First-principles data

potassium tantalum oxide KTaO$_3$ in Cmcm, #63 by vdW-DF-cx (remark: doubtful: it includes the strain energy of another functional's geometry) -> total energy with respect to the Pnma structure 14.22 meV atom⁻¹
Cs2Te in P63/mmc by PET-OMAD-S+D3(BJ) (machine-learned potential) -> formation energy from the elements -1.09 eV per atom [experiment: Cs2Te (Pnma): formation enthalpy -361.42 kJ/mol, or -1.2486 eV/atom (solution calorimetry)]
ruthenium cobalt platinum silicide RuCoPtSi$_6$ in P3m1, #156 by optB86b-vdW (remark: doubtful: it includes the strain energy of another functional's geometry) -> formation energy from the elements -0.37 eV per atom
Ni2GeSi in Pmc21, -1.2% uniaxial strain along [100] by r2SCAN -> density of states at the Fermi level 0.281 states/eV per atom
BaBiO2Br in I4mm, -2% uniaxial strain along [110] by PBE -> calculated VBM–CBM gap 1.81 eV
ordered AlP$_{0.5}$As$_{0.5}$ in P3m1, #156 by LDA -> atomic volume 21.3 A^3/atom
shandite Co$_3$S$_2$Sn$_2$ by optB88-vdW -> net magnetization 0.14 μ_B/atom [experiment: saturation moment per atom 0.124 μB (shandite, single crystal)]
cubic NaNbO$_3$ by MACE-MPA-0 (machine-learned potential) -> θ$_D$ from elastic constants 665.8 K
ordered In$_{0.5}$Ga$_{0.5}$Se in I222, #23 by PBE -> formation energy from the elements -0.44 eV per atom
ordered In$_{0.6}$Al$_{0.4}$As in Cm, #8 by SevenNet-0 (machine-learned potential) -> formation energy from the elements -0.33 eV per atom
ordered Ge$_{0.375}$Si$_{0.625}$ in R3m, #160 by PBE -> unit-cell parameter a 3.938 angstrom, c 38.55 angstrom, ρ 3.449 g/cc, average nearest-neighbour interatomic distance 2.390 angstrom
PbO, sheet by MS2 -> IP 4.80 eV
AsCl5 in P21/c by PBE+D3(BJ) (remark: doubtful) -> ρ 2.344 g/cc, unit-cell parameter a 6.546 angstrom, unit cell dimension b 11.06 angstrom, c 11.60 angstrom, β angle of the conventional unit cell 121.7 degrees
rhombohedral MoS$_2$, -3% biaxial strain parallel to (0001), zero out-of-plane strain by PBE -> calculated smallest valence-to-conduction band gap at the same k-point 2.064 eV
indium gallium antimonide In$_2$GaSb$_3$ in I$\bar{4}$m2, #119 by LDA -> K$_0$ 49 GPa
ScTaInC in P63mc by PET-OMAD-S (machine-learned potential) (remark: without LO-TO splitting) -> ω$_{max}$(Γ) 605 cm⁻¹
GeHfNZr in R3m, #160 by PBEsol -> calculated VBM–CBM gap 0.00 eV
sodium germanide NaGe$_2$ in P$\bar{3}$m1, #164 by r2SCAN -> DOS within ~0.2 eV of E$_F$ 0.415 states/eV per atom, mean carrier speed at the Fermi energy 5.130 10⁵ m/s
cubic NSc, (001) in-plane biaxial strain of +1.2% by PBE -> E$_{strain}$ 3.913 meV atom⁻¹, mean in-plane stress (negative in compression) 4.892 GPa
calcium magnesium cadmium chloride CaMgCd$_2$Cl$_8$ in P2/m, #10, +2.25% shear, axes [010] and [100] by PBE+D3(BJ) -> average nearest-neighbour interatomic distance 2.601 angstrom, minimum distance from Cd to its nearest neighbors 2.634 angstrom, maximum first-shell Cd–neighbour separation r$_{max}$ 2.677 angstrom
VW intermetallic in Cmmm, #65, (001) in-plane biaxial strain of -2% by r2SCAN -> density of states at the Fermi level 0.848 states/eV per atom, mean carrier speed at the Fermi energy 5.305 10⁵ m/s
NaCl-type GaN by WC -> calculated VBM–CBM gap 0.49 eV [experiment: GaN (wurtzite, P63mc): band gap 3.4 eV (at Γ)]
lead tin titanium oxide Pb$_3$Sn$_2$TiO$_9$ in Pm, #6 by TPSS -> formation energy from the elements -1.81 eV per atom
Ti$_2$Cd intermetallic in I4/mmm, #139 by PBE -> formation energy from the elements -0.07 eV per atom